DFT results

We ran r2SCAN on an O atom (bonded to 2 Ga and 1 Zn; 3.32 Å from the defect) at interstitial H (charge +1; as a hydroxyl; nearest metals Ga at 2.5 Å, Zn at 2.5 Å, Zn at 2.6 Å, In at 2.8 Å and Ga at 3.0 Å) in amorphous mixed oxide of indium, gallium and zinc in the atomic proportions 1:2:1 (remark: not checked against measurements; a learned potential made the glass; without the cell's charged background, about 0.2 eV higher per unit of positive charge; with the core hole its sign may differ) and found that its initial-state contribution to the O 1s binding energy shift from the average over O atoms in the defect-free film is 0.05 eV and its initial-state contribution to the O 1s binding energy shift, referenced to the same atom with no defect present is -0.09 eV.